First-principles data

ZnNi₂ScY in Imm2, orthorhombic by hybrid DFT (HSE06) => computed E_gap 0.00 eV